[DFT (r2SCAN)] Cr2HfLi3S6 in C2/m, No. 12: Cr 3d electron count per atom (filled states) = 4.7, Cr 3d-band center vs. E_F (occupied states) = -3.14 eV, Hf 5d electron count per atom (filled states) = 2.6, S 3p electron count per atom (filled states) = 4.9, S 3p-band center vs. E_F (occupied states) = -4.35 eV
[DFT (r2SCAN)] Pb3Sr in Pm-3m, No. 221: Pb 6s electron count per atom (filled states) = 1.8, Pb 6s-band center vs. E_F (occupied states) = -8.55 eV, Pb 6p electron count per atom (filled states) = 2.6, Pb 6p-band center vs. E_F (occupied states) = -2.22 eV
[r²SCAN+U] LaO12Ti6 in Cm, No. 8: O 2p electron count per atom (filled states) = 4.9, occupied O 2p band centre relative to the VBM = -5.11 eV
[r²SCAN+rVV10] K2Y2SnS6 in C2/m: K 3p electron count per atom (filled states) = 6.0, occupied K 3p band centre relative to the VBM = -12.71 eV, Y 4d electron count per atom (filled states) = 1.7, Sn 5s electron count per atom (filled states) = 1.1, occupied Sn 5s band centre relative to the VBM = -7.25 eV, Sn 5p electron count per atom (filled states) = 1.9